Vacancy-assisted In migration in tetragonal moly disilicide (MoSi2) in I4/mmm, No. 139 (substituting for Si, as a complex with a vacant Si site) was studied in r²SCAN (remark: not checked against measurements; may not be converged with the cell's size), where its solute–vacancy binding energy (positive = attractive) equals 0.20 eV.
Within r²SCAN, vacancy-assisted Cu migration in hexagonal niobium disilicide (NbSi2) in P6_222, No. 180 (substituting for Si, as a complex with a vacant Si site) (remark: not checked against measurements) is found to have a solute–vacancy binding energy (positive = attractive) of -0.07 eV.
Vacancy-assisted Ga migration in trigonal divanadium nitride (V2N) in P-31m, No. 162 (V-site substitutional–vacancy pair, vacancy also on the V site) was studied in PBEsol on r²SCAN geometries (remark: not checked against measurements), where its solute–vacancy binding energy (positive = attractive) equals 0.38 eV.
Y migration by the vacancy mechanism in RuSi in Pm-3m (on Si's site, paired with a vacancy of Si) was studied in optB86b-vdW on r²SCAN geometries (remark: not checked against measurements), where its solute–vacancy binding energy (positive = attractive) equals 0.07 eV.
Within optB86b-vdW on r²SCAN geometries, Mn migration by the vacancy mechanism in HfB2 in P6/mmm (on Hf's site, paired with a vacancy of Hf) (remark: not checked against measurements; may not be converged with the cell's size) is found to have a solute–vacancy binding energy (positive = attractive) of -0.07 eV.
Within PBEsol on r²SCAN geometries, vacancy-assisted Zn migration in cubic columbium carbide (NbC) in Fm-3m, No. 225 (substituting for C, as a complex with a vacant C site) (remark: not checked against measurements; the ideal crystal is unstable in this method) is found to have a solute–vacancy binding energy (positive = attractive) of -0.07 eV.
Within optB86b-vdW on r²SCAN geometries, vacancy-assisted K migration in hexagonal titanium carbosilicide (Ti3SiC2) in P6_3/mmc, No. 194 (substituting for Si, as a complex with a vacant Si site) (remark: not checked against measurements) is found to have a solute–vacancy binding energy (positive = attractive) of -0.04 eV.
Within optB86b-vdW on r²SCAN geometries, vacancy-assisted Sn migration in cubic titanium(IV) carbide (TiC) in Fm-3m, No. 225 (substituting for C, as a complex with a vacant C site) (remark: not checked against measurements) is found to have a solute–vacancy binding energy (positive = attractive) of 0.09 eV.